Relaxed structures from a DFT study of N on O's site next to Sc on Hf's site in HfZrO4 (Pc); polar orthorhombic phase, Hf and Zr in alternate (001) planes, at a 3-fold site of O

They can include metastable forms, forms that only their symmetry keeps from distorting, and reference structures, such as a clean host or a free molecule. Many lattices were held, and may come from another functional. Learned potentials proposed many of the starting structures, and made any amorphous part.

A supercell with the defect (15 Hf, 1 N, 63 O, 1 Sc and 16 Zr atoms), relaxed in r2SCAN:
96
Lattice="10.5309 0 -0.0159 -0.0154 5.0511 10.1562 5.2654 -10.1022 -0.008" pbc="T T T"
Hf 5.442 -8.932 -0.008
Hf 10.703 -8.934 -0.008
Hf 13.358 -6.226 -0.009
Hf 5.452 -3.874 0.023
Hf 2.807 -1.164 -0.001
O 11.959 -5.244 1.24
O 9.346 -4.878 1.242
O 6.695 -0.203 1.241
O 9.311 0.184 1.236
O 6.703 -5.269 1.263
O 4.069 -4.859 1.28
O 1.427 -0.173 1.251
O 4.059 0.185 1.259
O 8.62 -2.181 1.674
O 11.228 -7.965 1.808
O 5.938 -7.928 1.813
O 8.588 -7.24 1.786
O 13.865 -7.207 1.818
O 11.233 -2.87 1.762
O 3.334 -2.173 1.818
O 6.01 -2.888 1.851
Zr 10.375 -6.275 2.525
Zr 7.854 -3.894 2.451
Zr 12.978 -3.862 2.506
Zr 5.129 -1.182 2.522
Zr 10.306 -1.191 2.525
Zr 2.464 1.173 2.527
Zr 7.744 1.165 2.53
Zr 5.124 -6.216 2.562
O 11.749 -5.266 3.798
O 6.486 -5.034 3.824
O 9.122 -4.992 3.774
O 3.801 -4.851 3.836
O 1.207 -0.212 3.823
O 6.475 -0.177 3.803
O 3.836 0.163 3.817
O 9.177 0.282 3.793
O 7.995 -2.74 4.246
O 7.144 -7.87 4.311
O 12.339 -2.821 4.328
N 9.473 -2.386 4.256
O 9.797 -7.284 4.361
O 15.105 -7.169 4.395
O 4.619 -2.213 4.362
O 7.182 2.17 4.371
Hf 10.702 1.178 5.048
Hf 13.304 -6.252 5.064
Hf 8.059 -6.231 5.076
Hf 5.307 -3.945 5.145
Hf 10.691 -3.942 5.064
Hf 2.797 -1.173 5.069
Hf 5.431 1.153 5.078
Sc 8.085 -0.947 5.173
O 11.935 -5.253 6.335
O 6.651 -5.241 6.323
O 9.289 -4.856 6.325
O 14.54 -4.875 6.339
O 11.954 -0.191 6.307
O 4.033 0.183 6.34
O 6.638 -0.133 6.389
O 9.339 0.257 6.364
O 5.98 -2.853 6.798
O 11.202 -2.886 6.861
O 3.334 -2.192 6.856
O 0.701 2.165 6.888
O 5.934 2.192 6.889
O 3.306 2.889 6.891
O 8.565 2.899 6.9
O 8.563 -2.104 7.027
Zr 15.64 -6.26 7.603
Zr 10.352 -6.237 7.615
Zr 12.968 -3.854 7.612
Zr 7.734 -3.839 7.599
Zr 5.112 -1.165 7.611
Zr 10.345 -1.185 7.606
Zr 2.466 1.173 7.617
Zr 7.723 1.201 7.638
O 6.478 -5.234 8.882
O 11.737 -5.228 8.876
O 9.106 -4.853 8.888
O 14.385 -4.846 8.864
O 6.475 -0.185 8.916
O 11.758 -0.187 8.875
O 3.857 0.193 8.903
O 9.114 0.198 8.903
O 7.15 -2.864 9.432
O 12.435 -2.857 9.433
O 4.533 -2.194 9.422
O 1.905 2.196 9.435
O 7.152 2.196 9.443
O 9.802 2.855 9.391
O 9.823 -2.178 9.472
O 4.538 2.867 9.461
Hf 8.064 -1.191 10.127
Hf 10.706 1.175 10.125
Hf 8.064 3.895 10.107

A supercell with the defect (15 Hf, 1 N, 63 O, 1 Sc and 16 Zr atoms), relaxed in HSE06:
96
Lattice="10.5309 0 -0.0159 -0.0154 5.0511 10.1562 5.2654 -10.1022 -0.008" pbc="T T T"
Hf 5.439 -8.927 0.001
Hf 10.701 -8.927 0.002
Hf 13.356 -6.231 0.002
Hf 5.45 -3.867 0.033
Hf 2.805 -1.169 0.007
O 11.973 -5.229 1.249
O 6.707 -0.19 1.25
O 9.323 0.171 1.247
O 6.714 -5.258 1.268
O 4.081 -4.869 1.288
O 9.356 -4.887 1.253
O 1.444 -0.155 1.253
O 4.072 0.174 1.265
O 11.248 -2.851 1.749
O 8.638 -2.2 1.66
O 5.95 -7.91 1.8
O 11.241 -7.946 1.795
O 8.6 -7.255 1.774
O 13.877 -7.222 1.805
O 6.025 -2.869 1.836
O 3.347 -2.188 1.804
Zr 10.371 -6.277 2.54
Zr 7.855 -3.897 2.455
Zr 12.976 -3.856 2.516
Zr 5.127 -1.183 2.53
Zr 10.305 -1.196 2.538
Zr 2.461 1.177 2.536
Zr 7.743 1.167 2.541
Zr 5.12 -6.217 2.57
O 11.729 -5.249 3.804
O 6.462 -5.012 3.821
O 9.098 -5.006 3.777
O 3.783 -4.863 3.843
O 1.195 -0.196 3.823
O 6.461 -0.166 3.807
O 3.821 0.15 3.819
O 9.164 0.273 3.799
O 8.02 -2.719 4.218
N 9.471 -2.395 4.231
O 7.133 -7.857 4.297
O 12.436 -7.919 4.345
O 9.788 -7.297 4.346
O 12.333 -2.808 4.312
O 4.613 -2.226 4.343
O 15.094 -7.178 4.38
Hf 13.298 -6.256 5.075
Hf 8.058 -6.239 5.09
Hf 10.688 -3.928 5.077
Hf 2.794 -1.175 5.078
Hf 5.432 1.157 5.089
Hf 10.697 1.183 5.054
Hf 5.294 -3.945 5.157
Sc 8.093 -0.956 5.189
O 6.658 -5.23 6.327
O 11.946 -5.24 6.345
O 9.299 -4.868 6.331
O 11.966 -0.18 6.313
O 4.045 0.171 6.347
O 14.547 -4.889 6.351
O 6.652 -0.12 6.397
O 9.352 0.243 6.373
O 5.992 -2.836 6.781
O 3.347 -2.211 6.84
O 11.217 -2.87 6.85
O 0.711 2.18 6.875
O 5.946 2.209 6.876
O 3.319 2.872 6.88
O 8.576 2.88 6.884
O 8.582 -2.126 7.008
Zr 15.636 -6.267 7.614
Zr 10.35 -6.239 7.625
Zr 12.968 -3.853 7.623
Zr 7.728 -3.837 7.605
Zr 5.11 -1.167 7.619
Zr 10.342 -1.189 7.618
Zr 2.461 1.175 7.627
Zr 7.721 1.204 7.648
O 6.459 -5.223 8.883
O 11.721 -5.215 8.881
O 9.088 -4.864 8.889
O 14.367 -4.861 8.871
O 6.458 -0.172 8.919
O 11.74 -0.172 8.879
O 3.839 0.179 8.905
O 9.096 0.183 8.908
O 7.138 -2.851 9.411
O 12.425 -2.844 9.417
O 4.523 -2.205 9.406
O 1.894 2.209 9.418
O 7.142 2.208 9.428
O 9.79 2.84 9.373
O 4.529 2.856 9.445
O 9.812 -2.189 9.457
Hf 8.06 -1.198 10.137
Hf 10.704 1.181 10.136
Hf 8.061 3.89 10.121

A supercell with the defect (15 Hf, 1 N, 63 O, 1 Sc and 16 Zr atoms), relaxed in PBEsol:
96
Lattice="10.5309 0 -0.0159 -0.0154 5.0511 10.1562 5.2654 -10.1022 -0.008" pbc="T T T"
Hf 5.442 -8.933 -0.008
Hf 10.702 -8.933 -0.009
Hf 13.358 -6.227 -0.009
Hf 5.452 -3.872 0.024
Hf 2.808 -1.165 -0.001
O 11.958 -5.243 1.248
O 9.346 -4.879 1.248
O 6.695 -0.202 1.248
O 9.311 0.182 1.245
O 6.701 -5.269 1.271
O 4.067 -4.86 1.288
O 1.43 -0.169 1.257
O 4.059 0.184 1.267
O 8.624 -2.183 1.673
O 11.232 -7.96 1.805
O 5.943 -7.923 1.81
O 8.593 -7.242 1.783
O 13.87 -7.212 1.816
O 6.015 -2.883 1.847
O 11.239 -2.865 1.757
O 3.339 -2.178 1.815
Zr 7.853 -3.896 2.449
Zr 10.373 -6.271 2.525
Zr 12.973 -3.863 2.505
Zr 5.127 -1.182 2.521
Zr 10.303 -1.192 2.528
Zr 2.462 1.173 2.526
Zr 7.741 1.163 2.528
Zr 5.121 -6.216 2.562
O 11.747 -5.266 3.802
O 6.484 -5.028 3.828
O 9.119 -4.987 3.778
O 3.795 -4.851 3.841
O 1.207 -0.21 3.826
O 6.473 -0.178 3.806
O 3.835 0.165 3.821
O 9.175 0.281 3.797
O 8.008 -2.726 4.23
N 9.464 -2.39 4.24
O 7.143 -7.87 4.305
O 12.335 -2.82 4.319
O 9.797 -7.28 4.355
O 15.106 -7.167 4.39
O 4.615 -2.212 4.357
O 7.182 2.166 4.365
Hf 10.703 1.177 5.046
Hf 13.303 -6.254 5.064
Hf 8.059 -6.23 5.076
Hf 5.3 -3.947 5.149
Hf 10.693 -3.937 5.062
Hf 2.799 -1.173 5.069
Hf 5.431 1.153 5.077
Sc 8.087 -0.941 5.171
O 11.934 -5.253 6.344
O 6.649 -5.24 6.331
O 9.288 -4.855 6.332
O 14.536 -4.88 6.348
O 11.953 -0.19 6.314
O 4.033 0.181 6.348
O 6.639 -0.135 6.396
O 9.338 0.256 6.37
O 5.979 -2.851 6.799
O 11.208 -2.881 6.856
O 3.338 -2.197 6.853
O 0.705 2.169 6.885
O 5.939 2.196 6.884
O 3.311 2.885 6.886
O 8.569 2.893 6.897
O 8.567 -2.112 7.016
Zr 15.637 -6.26 7.603
Zr 10.349 -6.235 7.612
Zr 12.962 -3.856 7.612
Zr 7.73 -3.841 7.599
Zr 5.108 -1.165 7.613
Zr 10.339 -1.184 7.603
Zr 2.464 1.172 7.617
Zr 7.719 1.199 7.637
O 6.476 -5.236 8.886
O 11.734 -5.229 8.88
O 9.103 -4.852 8.892
O 14.383 -4.845 8.868
O 6.472 -0.184 8.92
O 11.755 -0.189 8.878
O 3.854 0.193 8.907
O 9.111 0.197 8.905
O 7.149 -2.865 9.425
O 12.434 -2.86 9.428
O 4.533 -2.192 9.418
O 1.906 2.193 9.428
O 7.153 2.194 9.439
O 9.801 2.856 9.386
O 9.821 -2.177 9.463
O 4.538 2.868 9.453
Hf 8.063 -1.191 10.126
Hf 10.708 1.176 10.123
Hf 8.065 3.895 10.107

A supercell with the defect (15 Hf, 1 N, 63 O, 1 Sc and 16 Zr atoms), relaxed in RPBE:
96
Lattice="10.5309 0 -0.0159 -0.0154 5.0511 10.1562 5.2654 -10.1022 -0.008" pbc="T T T"
Hf 13.359 -6.226 -0.019
Hf 5.453 -3.875 0.014
O 11.944 -5.259 1.236
O 9.333 -4.87 1.234
O 6.68 -0.218 1.235
O 9.295 0.196 1.232
O 6.69 -5.281 1.263
O 4.054 -4.849 1.276
O 1.408 -0.192 1.252
O 4.043 0.196 1.256
O 8.603 -2.169 1.69
O 11.218 -7.98 1.829
O 5.927 -7.94 1.835
O 8.579 -7.231 1.805
O 13.854 -7.197 1.839
O 11.217 -2.885 1.785
O 3.324 -2.162 1.84
O 5.997 -2.902 1.874
Zr 7.847 -3.893 2.445
Zr 10.374 -6.271 2.51
Zr 12.976 -3.868 2.493
Zr 5.128 -1.18 2.511
Zr 10.297 -1.191 2.517
Zr 2.458 1.166 2.515
Zr 7.741 1.16 2.517
Zr 5.121 -6.212 2.553
O 11.763 -5.283 3.787
O 6.504 -5.052 3.82
O 9.137 -4.976 3.762
O 3.814 -4.834 3.825
O 1.212 -0.236 3.817
O 6.488 -0.194 3.793
O 3.847 0.179 3.807
O 9.187 0.291 3.781
O 7.168 -7.897 4.326
O 7.983 -2.757 4.268
O 12.355 -2.841 4.34
N 9.461 -2.371 4.273
O 9.819 -7.259 4.378
O 15.13 -7.147 4.412
O 4.639 -2.189 4.38
O 7.206 2.144 4.389
Hf 10.691 -3.942 5.048
Hf 10.705 1.175 5.039
Hf 13.308 -6.25 5.054
Hf 8.06 -6.229 5.065
Hf 5.318 -3.94 5.134
Hf 2.802 -1.174 5.058
Hf 5.431 1.151 5.066
Sc 8.078 -0.938 5.154
O 11.923 -5.264 6.33
O 6.643 -5.249 6.322
O 14.53 -4.859 6.331
O 9.277 -4.842 6.322
O 11.939 -0.203 6.304
O 4.019 0.197 6.337
O 6.624 -0.149 6.383
O 9.323 0.269 6.356
O 5.971 -2.863 6.82
O 11.192 -2.893 6.872
O 3.323 -2.177 6.877
O 0.691 2.153 6.909
O 5.924 2.178 6.909
O 3.294 2.901 6.91
O 8.554 2.914 6.922
O 8.548 -2.09 7.047
Zr 15.639 -6.255 7.59
Zr 10.349 -6.233 7.602
Zr 12.965 -3.856 7.599
Zr 7.735 -3.839 7.592
Zr 5.108 -1.161 7.602
Zr 10.342 -1.179 7.591
Zr 2.465 1.168 7.607
Zr 7.719 1.196 7.625
O 6.492 -5.251 8.873
O 11.748 -5.243 8.864
O 9.119 -4.838 8.879
O 14.398 -4.829 8.851
O 6.487 -0.2 8.907
O 11.771 -0.206 8.865
O 3.87 0.208 8.895
O 9.127 0.215 8.891
O 12.454 -2.881 9.446
O 4.553 -2.174 9.437
O 9.825 2.879 9.408
O 7.172 -2.889 9.454
O 9.845 -2.156 9.484
O 1.928 2.17 9.454
O 7.173 2.173 9.457
O 4.558 2.888 9.476
Hf 5.428 -3.885 10.139
Hf 10.688 -3.886 10.137
Hf 8.067 -1.189 10.117
Hf 10.708 1.173 10.113
Hf 2.792 3.888 10.146
Hf 8.066 3.896 10.091
